Calculated properties

AuSn(0001) deposited on Cu2GeTe3(101) by r²SCAN+rVV10 => shortest distance across 2.54 Å
Fm-3m Co2FeAl(111) on C2/m As2Te3(100) by r²SCAN+rVV10 => shortest distance across 2.33 Å, interface dipole -0.52 eV
bcc W(110) deposited on BaO2(001) by r²SCAN+rVV10 => shortest distance across 2.00 Å, interface dipole 0.24 eV
NdCd(110) deposited on SrZn2As2(0001) by r²SCAN+rVV10 => shortest distance across 2.63 Å, interface dipole -0.99 eV
Im-3m Nb(110) on Cmce P(010) by r²SCAN+rVV10 => shortest distance across 2.42 Å, interface dipole 0.52 eV
Pd2Si(0001) deposited on hexagonal GaN(0001)A by r²SCAN+rVV10 => shortest distance across 1.79 Å, interface dipole 1.25 eV
Pt(111) deposited on SrCaSi(001) by r²SCAN+rVV10 => shortest distance across 2.34 Å, interface dipole 3.39 eV
Co2Al9(101) deposited on Rb2Te(111) by r²SCAN+rVV10 => shortest distance across 2.70 Å, interface dipole 2.90 eV
Nb5Se4(100) deposited on KBr(100) by r²SCAN+rVV10 => shortest distance across 2.93 Å, interface dipole 1.28 eV
Ru2Si(010) deposited on CuBS2(101) by r²SCAN+rVV10 => shortest distance across 2.36 Å, interface dipole 0.50 eV
Ni2Si(100) deposited on GeSe(100) by r²SCAN+rVV10 => shortest distance across 2.27 Å, interface dipole 0.41 eV
Sb2Te(0001) deposited on CeO2(111) by r²SCAN+rVV10 => shortest distance across 3.09 Å, interface dipole -0.06 eV
Fm-3m ZrN(100) on Pca21 HfO2(100) by r²SCAN+rVV10 => shortest distance across 2.12 Å, interface dipole -1.81 eV
NbRh3(100) deposited on cubic PbTiO3(100) by r²SCAN+rVV10 => shortest distance across 2.07 Å, interface dipole 0.99 eV
Sc3InN(111) deposited on SrMg2Bi2(0001) by r²SCAN+rVV10 => shortest distance across 2.05 Å, interface dipole 1.09 eV
LiTl(111) deposited on LaOF(101) by r²SCAN+rVV10 => shortest distance across 1.80 Å, interface dipole 0.70 eV
Fddd Sc2S3(001) on Fd-3m C(110) by r²SCAN+rVV10 => shortest distance across 1.97 Å
P-3m1 Sb2Te(0001) on F-43m ZnTe(111)B by r²SCAN+rVV10 => shortest distance across 2.55 Å, interface dipole -0.69 eV
Cmcm Pd3Te2(110) on R-3m RbLuS2(0001) by r²SCAN+rVV10 => shortest distance across 3.36 Å, interface dipole 3.43 eV
Pnnm CrB4(001) on Pnma NdBO3(011) by r²SCAN+rVV10 => shortest distance across 2.11 Å, interface dipole 1.62 eV
Pm-3m YZn(110) on I41/amd CaCrO4(101) by r²SCAN+rVV10 => shortest distance across 2.03 Å, interface dipole -2.83 eV
tetragonal MoO2(100) deposited on BaO2(110) by r²SCAN+rVV10 => shortest distance across 2.85 Å, interface dipole 2.91 eV
ZrSi2(021) deposited on WSe2(0001) by r²SCAN+rVV10 => shortest distance across 3.10 Å, interface dipole 0.19 eV
P63/mmc RhTe(10-10) on I-42d CuAlSe2(110) by r²SCAN+rVV10 => shortest distance across 2.60 Å, interface dipole -0.16 eV
Ag3Sn(100) deposited on InN(10-10) by r²SCAN+rVV10 => shortest distance across 2.18 Å, interface dipole -0.12 eV
Nb4O5(201) deposited on Th3N4(0001) by r²SCAN+rVV10 => shortest distance across 2.09 Å, interface dipole 0.46 eV
TaO2(100) deposited on tetragonal HfO2(100) by r²SCAN+rVV10 => shortest distance across 1.87 Å, interface dipole 2.70 eV
cubic C(100) deposited on CaZrO3(010) by r²SCAN+rVV10 => shortest distance across 1.29 Å
P63/mmc TaS2(0001) on R-3m CdCl2(0001) by r²SCAN+rVV10 => shortest distance across 3.46 Å, interface dipole 0.10 eV
P6422 TaSi2(0001) on Pnma BaCu2S2(001) by r²SCAN+rVV10 => shortest distance across 2.26 Å, interface dipole -1.03 eV
Cr2AlC(0001) deposited on Ba4Sb2O(101) by r²SCAN+rVV10 => shortest distance across 2.70 Å, interface dipole 2.96 eV
Ti2GaC(10-10) deposited on InGaSb2(100) [zincblende (110)] by r²SCAN+rVV10 => shortest distance across 2.38 Å, interface dipole -0.22 eV